Computed values

At the DFT-LDA level, a Zn substitutional on Al (ZnAl) (site 1 of 3) in aluminum(III) oxide (Al2O3) (R-3, rhombohedral) (1 in every 16 substituted) shows a substitution energy of 6.51 eV. According to MACE-MPA-0+D3(BJ) (machine-learned potential), a Se substitutional on Cl (SeCl) (1-fold site) in zirconium chloride (ZrCl4) (P-1, triclinic) (1 in every 24 substituted) has a substitution energy of 2.57 eV. According to GGA-PBE, a Te substitutional on Sb (TeSb) in ordered In0.5Al0.5Sb (P-4m2, tetragonal) (1 in every 16 substituted) (remark: doubtful: it includes the strain energy of another functional's geometry) has a substitution energy of -0.06 eV. At the AM05 level, an In substitutional on Si (InSi) (site 2 of 4) in ordered Si1.5Ge0.5C (Pmm2, orthorhombic) (1 in every 12 substituted) (remark: doubtful: it includes the strain energy of another functional's geometry) shows a substitution energy of 0.23 eV. According to PBE+D3, a Ge substitutional on Al (GeAl) in ordered Ga0.75Al0.25As (Amm2, orthorhombic) (1 in every 4 substituted) (remark: doubtful: it includes the strain energy of another functional's geometry) has a substitution energy of 1.50 eV. According to DFT-LDA, Si substituting for B in InAl2BSb4 (R3m) (1 in 4) has a substitution energy of -1.41 eV. At the DFT-LDA level, a S substitutional on N (SN) in magnesium germanium nitride (MgGeN2) (R-3m, rhombohedral) (1 in every 14 substituted) (remark: doubtful: it includes the strain energy of another functional's geometry) shows a substitution energy of 3.12 eV. At the vdW-DF-C09 level, Al substituting for Sn in alpha-SnO (P4/nmm) (under -0.75% of biaxial strain in the (001) plane, 1 in 16) (remark: doubtful: it includes the strain energy of another functional's geometry) shows a substitution energy of -1.37 eV. According to r²SCAN, an Al substitutional on As (AlAs) in ThCr2Si2-type Rh2BaAs2 (I4/mmm, tetragonal) (1 in every 10 substituted) has a substitution energy of 0.33 eV. According to PET-OMat-S (machine-learned potential), a Ga substitutional on Si (GaSi) (site 1 of 7) in ordered Ge0.125Si0.875 (R3m, rhombohedral) (1 in every 28 substituted) has a substitution energy of 0.39 eV. At the DFT-LDA level, a C substitutional on B (CB) (site 1 of 4) in B12AsP (R3m, rhombohedral) (1 in every 48 substituted) (remark: doubtful: it includes the strain energy of another functional's geometry) shows a substitution energy of 2.97 eV. According to PBE+D3(BJ), a Ge substitutional on Ga (GeGa) in β-gallium monotelluride (1 in every 16 substituted) (remark: doubtful) has a substitution energy of 1.03 eV. According to r²SCAN, Bi substituting for S (next to 1 Nb and 2 W) in a sheet of NbW2S6 (1 in 30) has a substitution energy of 2.58 eV. According to PET-MAD-S 1.6+D3(BJ) (machine-learned potential), Hg substituting for Al (3-fold site) in Al2NP (P3m1) (1 in 18) has a substitution energy of 2.43 eV. At the PET-MAD-S 1.6 (machine-learned potential) level, a Nb substitutional on W (NbW) in WTaTe4 (P-6m2, hexagonal) (1 in every 4 substituted) (remark: doubtful: it includes the strain energy of another functional's geometry) shows a substitution energy of -1.49 eV. According to r²SCAN+SOC, Ti substituting for Lu in fluorite-type LuH2 (Fm-3m) (1 in 8) has a substitution energy of 1.15 eV.